crystal; symmetry; method; mean atomic volume [Å^3/atom]
Co5Cu2Ru; Immm; SevenNet-l3i5 (machine-learned potential); 11.4
Co8NbW3; P-4m2; PBEsol; 11.8